B3-type GaN with cation-site occupancies of 4.17% Li and 4.17% Ta, stress-free, one quasi-random Ga44Li2Ta2N48 cell | r2SCAN+rVV10 | effective coordination number of N 3.9 | mean interatomic distance from N to its bonded neighbors 1.948 angstrom